V$_{3}$Cr$_{4}$ in R3m, (11$\bar{2}$0) facet, 8.1 Å thin film by HSE06 (remark: doubtful: it includes the strain energy of another functional's geometry) → surface energy 3.3 J/m²
Mg$_{5}$RhCu$_{4}$ in P4/mmm, Li-for-Mg substitution (site 2 of 3), sublattice concentration 1/20 by PBEsol → substitution energy 0.3 eV
RhPtGe$_{2}$ in Pmn2$_{1}$, Co-for-Rh substitution, sublattice concentration 1/8 by HSE12s → density of states within about 0.4 eV of the Fermi level 0.146 states/eV per atom
Mg$_{8}$In in I4/mmm, neutral vacancy on the Mg sublattice (next to 1 In and 11 Mg), 27-atom simulation cell, Mg-rich chemical potentials by r²SCAN → formation energy 0.9 eV
RbAuS$_{2}$ in P4/mbm, (100) facet, 15.3 Å thin film by r²SCAN → surface energy 0.2 J/m²
TiSnSe$_{4}$ in P$\bar{3}$m1, Sb-for-Sn substitution, sublattice concentration 1/6 by r2SCAN+D3(BJ) → lattice constant a 3.700 Å, lattice constant c 24.56 Å, mean distance from the doped site to its 6 nearest neighbours 2.717 Å, change in volume per atom 0.266 %
Ti$_{2}$MoCu in Fm$\bar{3}$m, neutral Mo antisite on the Ti site, periodic cell with 32 atoms by N12 → density of states within about 0.4 eV of the Fermi level 0.874 states/eV per atom
Pt$_{2}$AuZn$_{3}$ in P4/mmm by HSE06 → density of states within about 0.2 eV of the Fermi level 0.224 states/eV per atom
ThTlAuSe$_{3}$ in Cmcm by r²SCAN → onset of strong absorption (10 per μm) 2.433 eV, reflectance at 589 nm 32.93 %, refractive index at 589 nm 3.684, extinction coefficient at 589 nm 0.173, refractive index at 193 nm 1.875, extinction coefficient at 193 nm 1.719
Ni$_{3}$Ga$_{2}$Al in P$\bar{3}$m1, Zn-for-Ga substitution, sublattice concentration 1/12 by r2SCAN+SOC → substitution energy 0.2 eV
La$_{3}$Ag$_{3}$Zn$_{8}$ in C2/m, Hf-for-La substitution (site 1 of 2), sublattice concentration 1/6 by LDA → density of states within about 0.4 eV of the Fermi level 0.597 states/eV per atom
Cd$_{5}$SSe$_{4}$ in Immm, (100) facet, 5.9 Å thin film by r²SCAN → surface energy 0.7 J/m²
La6Sn2NO in Fm-3m, As substituting for N, 1 in 4 by r2SCAN+SOC → density of states within about 0.4 eV of the Fermi level 0.785 states/eV per atom
InGa$_{4}$Sb$_{5}$ in I$\bar{4}$, (100) facet, 14.7 Å thin film by HISS+SOC → ionization energy 5.0 eV
Fe$_{2}$CoNi$_{2}$ in R$\bar{3}$m, (10$\bar{1}$1) facet, 6.4 Å thin film by r²SCAN → work function 4.6 eV
TaNbNi in Fmmm, (110) facet, 8.4 Å thin film by HSE06 → calculated band gap 0.0 eV
Co5Si in P4/mmm, (101) surface, 7.4 Å film by LDA → work function 4.5 eV
Ga$_{3}$AlAs$_{4}$ in Pmm2 by r²SCAN → calculated widest gap near the Fermi level 1.219 eV, calculated gap between filled and empty levels 1.219 eV; vs experimental value: Ga0.75Al0.25As (alloy, F-43m): band gap 1.81 eV (film, 300 K, direct, reflectivity)
AgGaAl$_{5}$ in P4/mmm, Hg-for-Ga substitution, sublattice concentration 1/4 by r²SCAN → density of states within about 0.4 eV of the Fermi level 0.374 states/eV per atom
LiNbO3-type magnesium titanium trioxide, Cu-for-Mg substitution, sublattice concentration 1/8 by r²SCAN → lattice constant a 5.069 Å, lattice constant c 13.74 Å, mean distance from the doped site to its 6 nearest neighbours 2.098 Å, change in volume per atom 0.034 %
Hf$_{3}$VC$_{2}$As$_{2}$ in P3m1 by HSE03 → density of states within about 0.4 eV of the Fermi level 0.379 states/eV per atom
tetragonal iron hemiboride in I4/mcm, Al-for-B substitution, sublattice concentration 1/8 by r2SCAN+rVV10 (remark: doubtful) → net spin moment of the cell 37.72 μB
TaNb3Ni12 in Immm by MACE-MPA-0 (machine-learned potential) → volume 13 Å³ per atom
Pt$_{4}$SSe$_{5}$Te$_{2}$ in P3m1, As-for-Se substitution (site 1 of 5), sublattice concentration 1/15 by OFR2 (remark: doubtful: it includes the strain energy of another functional's geometry) → substitution energy 0.1 eV